SiC in P6_3mc, interstitial N at the Si core of the basal 30° Shockley partial, 4H polytype, Burgers vector 1/3⟨1-100⟩, line along ⟨11-20⟩, glide plane (0001), core structure: glide set, with its core atoms paired along the line, one defect per 12.3 Å of line | r²SCAN (remark: this method missed its lab check in Si) | binding energy to the dislocation (positive if they attract, Fermi level at mid-gap, charge +1 at the core and 0 in the bulk) 2.07 eV | binding energy to the dislocation (positive if they attract, charge +1) 2.80 eV | binding energy to the dislocation (positive if they attract, charge 0) 1.75 eV | binding energy to the dislocation (positive if they attract, charge -1) 2.00 eV
InP in F-43m, In vacancy at the P core of the 90° Shockley partial, Burgers vector 1/6⟨112⟩, line along ⟨110⟩, glide plane (111), core structure: glide set, with the double-period reconstruction, one defect per 16.7 Å of line | HSE06 on r2SCAN geometries (remark: the same calculation in r2SCAN missed its lab check in Si; includes the potential of a charged line, which depends on the cell; a neighbour fills the vacancy at the core or in the bulk) | binding energy to the dislocation (positive if they attract, Fermi level at mid-gap, charge -1 at the core and +1 in the bulk) 1.36 eV | binding energy to the dislocation (positive if they attract, charge -3) 1.94 eV
Si in Fd-3m, Se on Si's site at the perfect screw dislocation, Burgers vector 1/2⟨110⟩, line along ⟨110⟩, core structure: glide set, reconstructed with a double period, one defect per 15.4 Å of line | r²SCAN (remark: this method missed its lab check; the clean core has a lower form, which was corrected for) | binding energy to the dislocation (positive if they attract, Fermi level 0.21 eV above the valence band) 0.97 eV | binding energy to the dislocation (positive if they attract, Fermi level 0.57 eV above the valence band) 1.19 eV
GaAs in F-43m, Zn on Ga's site at the perfect screw dislocation, Burgers vector 1/2⟨110⟩, line along ⟨110⟩, core structure: glide set, reconstructed with a double period, one defect per 16.0 Å of line | r²SCAN (remark: this method missed its lab check in Si) | binding energy to the dislocation (positive if they attract, charge -1) 0.22 eV
GaSb in F-43m, O on Sb's site at the Sb core of the 30° Shockley partial, Burgers vector 1/6⟨112⟩, line along ⟨110⟩, glide plane (111), core structure: glide set, with its core atoms paired along the line, one defect per 17.3 Å of line | dielectric-dependent r2SCAN hybrid on r2SCAN geometries (remark: the same calculation in r2SCAN missed its lab check in Si; includes the potential of a charged line, which depends on the cell; an electronic state is unsure) | binding energy to the dislocation (positive if they attract, charge -1) 1.50 eV
Ge in Fd-3m, Ag on Ge's site at the 90° Shockley partial, Burgers vector 1/6⟨112⟩, line along ⟨110⟩, glide plane (111), core structure: glide set, with the double-period reconstruction, one defect per 16.1 Å of line | r²SCAN (remark: this method missed its lab check in Si) | binding energy to the dislocation (positive if they attract, Fermi level 0.02 eV above the valence band) 1.17 eV | binding energy to the dislocation (positive if they attract, Fermi level 0.24 eV above the valence band) 1.30 eV
Ta in Im-3m, S on Ta's site at the 1/2⟨111⟩ screw dislocation, Burgers vector 1/2⟨111⟩, line along ⟨111⟩, one defect per 8.5 Å of line | RPBE on PBEsol geometries (remark: the same calculation in r2SCAN missed its lab check) | binding energy to the dislocation (positive if they attract) 0.87 eV
GaP in F-43m, interstitial Zn at the Ga core of the 30° Shockley partial, Burgers vector 1/6⟨112⟩, line along ⟨110⟩, glide plane (111), core structure: glide set, with its core atoms paired along the line, one defect per 15.4 Å of line | HSE06 on r2SCAN geometries (remark: the same calculation in r2SCAN missed its lab check in Si) | binding energy to the dislocation (positive if they attract, Fermi level 0.71 eV above the valence band) 1.42 eV | binding energy to the dislocation (positive if they attract, Fermi level 1.96 eV above the valence band) 1.75 eV